According to HISS, interstitial H near the interface of h-BN on monolayer MoS2 (3.6 Å into the h-BN from interface 2, bonded to 1 N at charge +1, bonded to 2 B at charge -1) (remark: one site in one model; one charge is only metastable; includes a wider rearrangement of the stack; not converged with the cell's size; the same calculation in HSE06 missed its lab check) has a (+1/0) charge transition level above the VBM of monolayer MoS2 of 3.61 eV and a (+1/-1) charge transition level above the VBM of monolayer MoS2 of 2.87 eV.

At the HISS level, an O dangling bond (backed by one Si) near the interface of amorphous SiO2 on monolayer MoS2 (0.5 Å into the amorphous SiO2 from interface 1) (remark: one site in one model; includes a wider rearrangement of the stack; not converged with the cell's size; the same calculation in HSE06 missed its lab check) shows a (+1/-1) charge transition level above the VBM of monolayer MoS2 of 1.02 eV.

At the HISS level, a vacant S site near the amorphous HfO2/monolayer MoS2 interface (1.5 Å into the monolayer MoS2 from interface 2, at a site bonded to 3 Mo) (remark: one site in one model; a broken-symmetry spin state; the same calculation in HSE06 missed its lab check) shows a (0/-1) charge transition level above the VBM of monolayer MoS2 of 1.21 eV and a (-1/-2) charge transition level above the VBM of monolayer MoS2 of 1.91 eV.

According to HSE06+D3(BJ), an O DB with two Al back bonds near the amorphous Al2O3/monolayer MoS2 interface (1.7 Å into the amorphous Al2O3 from interface 1) (remark: one site in one model; the glass itself may hold the carrier; this method missed its lab check) has a (0/-1) charge transition level above the VBM of monolayer MoS2 of 0.14 eV.